First-principles data

IrRhHgGa (F-43m) was studied in vdW-DF2, where its DOS within ~0.2 eV of EF equals 0.456 states/eV per atom, its Fermi-surface average of vF equals 5.332 10⁵ m/s, its C11 equals 151.8 GPa, its C12 equals 107.8 GPa and its C44 equals -41.77 GPa.
Cu3Ta (Fm-3m) was studied in PBEsol+SOC, where its DOS within ~0.2 eV of EF equals 0.382 states/eV per atom and its Fermi-surface average of vF equals 4.163 10⁵ m/s.
AlRh (I4_1/amd) (on the lattice of AlCu) was studied in DFT (LDA), where its DOS within ~0.2 eV of EF equals 0.680 states/eV per atom and its Fermi-surface average of vF equals 4.248 10⁵ m/s.
SiW (P4/nmm) was studied in r²SCAN-L, where its DOS within ~0.2 eV of EF equals 0.251 states/eV per atom and its Fermi-surface average of vF equals 4.872 10⁵ m/s.